{"compound": "hexagonal GaN", "system": "defect pair of substitutional calcium on the gallium site and substitutional magnesium on the gallium site (CaGa–MgGa), charge 0, spin 1, about C1 symmetry, nucleus: Mg with 4 N at 2.00 to 2.09 Å, part of the defect, 2.09 Å from the atom with the most spin", "method": "HSE06", "remark": "the isotropic part lacks core polarization", "isotropic hyperfine constant a(²⁵Mg) [MHz]": 1.92, "²⁵Mg axial hyperfine parameter b (A∥ = a + 2b) [MHz]": -0.24}
{"compound": "decomposition of CH3CH2I* to CH2CH2I* + H* over Ir(111) in the presence of coadsorbed cyclopentadienyl (Cp) at 1.9 nm⁻²", "system": "supercell area of 1.61 nm²", "method": "RPBE//rev-vdW-DF2", "remark": "the layer has a lower arrangement that the search missed; further bonds break past the saddle", "E_a,rev (from separately adsorbed products) [eV]": 0.14}
{"compound": "corundum (Al2O3)", "system": "defect pair of substitutional zinc on the aluminum site and an oxygen vacancy defect (ZnAl–VO), charge +2, spin 1/2, about C1 symmetry, nucleus: Zn with 5 O at 1.90 to 2.01 Å, part of the defect, 2.0 Å from the atom with the most spin", "method": "HSE06", "remark": "the isotropic part lacks core polarization", "a_iso(⁶⁷Zn) [MHz]": -108, "⁶⁷Zn dipolar hyperfine coupling T (A∥ = a_iso + 2T) [MHz]": -19.3}
{"compound": "amorphous multicomponent oxide with In, Ga and Zn cations in a mole ratio of 2:1:3", "system": "18 non-hydroxyl O atoms (those within 4 Å of the defect) at an O vacancy holding two H (charge +2; as one H on metal and a hydroxyl; the missing O was bonded to 3 In and 1 Zn; nearest metals In at 2.0 Å, Zn at 2.3 Å, In at 2.4 Å, In at 2.8 Å and Zn at 2.8 Å)", "method": "r2SCAN", "remark": "not checked against measurements; a learned potential made the glass; without the cell's charged background, about 0.2 eV higher per unit of positive charge", "average O 1s XPS binding-energy shift (initial-state approximation, referenced to the same atoms without the defect) [eV]": 0.23}
{"compound": "single Sn atom adsorbed on clean InAs(110)", "method": "transition-state theory on PBEsol with r2SCAN+rVV10's prefactor", "remark": "the same calculation in r2SCAN+rVV10 missed its lab check on barriers; the adatom is metastable, as it's lower once it enters or rearranges the surface", "Γ_hop per path in the easiest direction at 25 °C [s⁻¹]": 3400, "Γ_hop per path in the easiest direction at 100 °C [s⁻¹]": 190000, "Γ_hop per path in the easiest direction at 250 °C [s⁻¹]": 1.9e+07, "Γ_hop per path in the easiest direction at 400 °C [s⁻¹]": 2.4e+08}
{"compound": "α-cristobalite SiO2(101) slab with single (Q3) silanols at a coverage of 4.9 nm⁻²", "system": "O atom (in C3MnO3; bonded to C; one of 3 alike) of the adsorbed product of the step O-H* + Mn(MeCp)(CO)3 → O-Mn(CO)3* + MeCpH, 0.61 nm⁻² coverage", "method": "r2SCAN ΔSCF on r2SCAN+rVV10 geometries", "remark": "not checked against measurements; the product may have lower forms", "core-level O 1s binding-energy shift (relative to O bonded to C in gaseous Mn(MeCp)(CO)3) [eV]": 0.24, "initial-state part of the O 1s shift (relative to O bonded to C in gaseous Mn(MeCp)(CO)3) [eV]": 0.72, "final-state (screening) part of the O 1s shift (relative to O bonded to C in gaseous Mn(MeCp)(CO)3) [eV]": -0.48}
{"compound": "amorphous multicomponent oxide with In, Ga and Zn cations in a mole ratio of 10:1:1", "system": "O atom (bonded to 3 In and 1 Zn; 2.86 Å from the defect) at an O vacancy with one H 2.5 Å away (charge -1; as H on metal; the missing O was bonded to 2 In and 1 Ga; the metals nearest to the vacant site are In at 1.4 Å, Ga at 1.6 Å, In at 2.2 Å, In at 3.2 Å and In at 3.5 Å)", "method": "r2SCAN", "remark": "not checked against measurements; a learned potential made the glass; metals trap two of the electrons, and in HSE06 such forms are almost never as stable as charge +1; without the cell's charged background, about 0.2 eV higher per unit of positive charge; with the core hole its sign may differ", "initial-state O 1s binding energy relative to the average for oxygen in the defect-free film [eV]": 0.21, "initial-state oxygen 1s core-electron binding energy minus that of the same atom without the defect [eV]": 0.18}
{"compound": "Ru", "space_group": "P63/mmc", "system": "(0001) cleavage through a layer of substitutional Mn on Ru sites, Mn areal density 3.95 nm⁻², i.e. 1 per 4 in-plane primitive cells, uncharged cell, interlayer spacing 2.13 Å at the cut", "method": "r2SCAN", "remark": "this method missed its lab check; r2SCAN probably overstates the clean faces' magnetism", "change in relaxed ideal work of fracture per Mn atom (energy at the new surface minus that in the bulk, negative if embrittling) [eV]": -0.56, "relative shift of the relaxed separation work from the pure-crystal value [%]": -6.2}
{"compound": "amorphous In-Zn-O with In:Zn = 1:2", "system": "O atom (neighbours Zn at 1.97 Å (which has 4 O), Zn at 1.97 Å (5 O), In at 2.16 Å (5 O), In at 2.21 Å (5 O); 3.61 Å from the defect) at an O vacancy (charge +2; the missing O was bonded to 2 In and 2 Zn; nearest metals Zn at 2.1 Å, Zn at 2.3 Å, In at 2.4 Å, In at 2.4 Å and Zn at 2.8 Å), smeared by 1 eV, energy axis anchored to the peak position measured for ZnO", "method": "r2SCAN with half a core hole", "remark": "such values missed their lab check; a learned potential made the glass; includes a lasting rearrangement of the glass", "E_onset (O K-edge, σ = 0.25 Mb) [eV]": 531.56, "O K-edge XAS centroid (528–548 eV) [eV]": 538.57, "O K-edge XANES peak energy (peak 1 of 2) [eV]": 536.3, "energy of the 2nd of 2 peaks in the O K-edge XANES [eV]": 538.0}
{"compound": "Rh(hfac)(CO)2 adsorbed on Rh(111) precovered with 10.2 Si per nm²", "system": "1.57 nm² cell, hfac: hexafluoroacetylacetonate", "method": "rev-vdW-DF2", "remark": "the surface itself rearranges", "net Bader charge of the adsorbate [e]": -2.21, "adsorption-induced work function change [eV]": -0.05, "harmonic ν_max of the adsorbate [1/cm]": 3098}
{"compound": "AlSc", "space_group": "Pm-3m", "system": "substitutional nickel on the scandium site (NiSc)", "method": "optB86b-vdW on r2SCAN geometries", "remark": "not checked against measurements; may not be converged with the cell's size", "dissolution energy of Ni with elemental bulk Ni and Sc as reference states [eV]": 0.34}
{"compound": "O vacancy with added F near the interface of orthorhombic Hf0.5Zr0.5O2(100) on amorphous Al2O3", "system": "0.0 Å into the a-Al2O3 from interface 1", "method": "HISS", "remark": "one site in one model; a metastable level in HSE06; the glass itself may hold the carrier; the same calculation in HSE06 missed its lab check", "ε(+1/0) − E_VBM (orthorhombic Hf0.5Zr0.5O2) [eV]": 6.05, "ε(0/-1) − E_VBM (orthorhombic Hf0.5Zr0.5O2) [eV]": 5.98}